Simulation summary

SnGe3Te4 in R3m, No. 160 by HSEsol => magnetic moment 0.00 μB per atom
Rh2HfSn in P63/mmc, (10-12) surface by r2SCAN => surface energy 1.60 J/m²
AcCuAs2 in I4/mmm, No. 139, (112)-oriented surface by r²SCAN+rVV10 => work function 3.61 eV
tungsten aluminium boride in Cmcm, No. 63 by r2SCAN => formation energy -0.33 eV per atom